DFT results

rev-vdW-DF2 gives solid Au(CNtBu)(CF3) (CF3 has SMILES F[C-](F)F) (molecular crystal, space group P21/c, 8 formula units per primitive cell, an ordered model of a disordered crystal) (remark: the crystal's structure is less sure, from a coarse mesh) a mean bond length ⟨d(Au–C)⟩ of 2.014 Å, a closest intermolecular F···H contact of 2.50 Å, a closest intermolecular F···C contact of 3.20 Å, a closest intermolecular C···H contact of 3.02 Å and a shortest intermolecular Au···Au distance of 3.14 Å.